DFT results

crystal & method & remark & shortest distance to an W atom at the most stable adsorption site [Å] & adatom z coordinate at its ground-state site, with the clean surface's topmost atom at z = 0 [Å] & q_Bader at the most stable adsorption site [e] & magnitude of the Hirshfeld atomic spin population N↑ − N↓ of the adatom at the minimum-energy site [Bohr magnetons] \\
\hline
a single Ru adatom on W(100) & r2SCAN+rVV10 & the slab's magnetism may be an artefact & 2.50 & 1.29 & -0.86 & 0.02 \\